With DFT-HSE06, we obtain for Na3Li3Nb2F12 (Ia-3d) a computed minimum direct energy gap of 2.26 eV. With DFT-HSE06, we obtain for NaAlZrO4 (Pnma, #62) a computed minimum direct energy gap of 5.97 eV, a computed band gap in the presence of spin-orbit coupling of 5.86 eV, a calculated density of 3.98 g/cm^3 and an E_compound − E_competing phases of 51 meV atom⁻¹. Calculations on Gd4Si2O7S3 (I41/amd, #141) with DFT-HSE06 yield a computed minimum direct energy gap of 3.39 eV. With DFT-HSE06, we obtain for strontium diazenide (SrN2) (I4/mmm, #139) a computed minimum direct energy gap of 1.70 eV. Calculations on KScSe2 (R-3m, #166) with DFT-HSE06 yield a computed minimum direct energy gap of 3.11 eV, a calculated density of 3.84 g/cm^3 and an E_compound − E_competing phases of -120 meV atom⁻¹. Calculations on β-arsenic telluride with DFT-HSE06 yield a computed minimum direct energy gap of 0.60 eV. In experiments on As2Te3 (C2/m), the band gap is 1.0 eV (298 K). Calculations on LaCuTe2 (R-3m) with DFT-HSE06 yield a computed minimum direct energy gap of 2.75 eV and a computed band gap in the presence of spin-orbit coupling of 1.86 eV. With DFT-HSE06, we obtain for TlBO3 (Pnma, #62) a computed minimum direct energy gap of 1.33 eV and a computed band gap in the presence of spin-orbit coupling of 1.35 eV. Calculations on RbCa2Th2Ti4VO16 (C2/c, #15) with DFT-HSE06 yield a computed minimum direct energy gap of 1.62 eV. Calculations on BaMg2Si2O7 (C2/c) with DFT-HSE06 yield a computed minimum direct energy gap of 6.57 eV. Calculations on RhTaO4 (P2/c) with DFT-HSE06 yield a computed minimum direct energy gap of 2.82 eV and a computed band gap in the presence of spin-orbit coupling of 2.67 eV. Calculations on Ge3P2Se3 (R3m, #160) with DFT-HSE06 yield a computed minimum direct energy gap of 0.98 eV.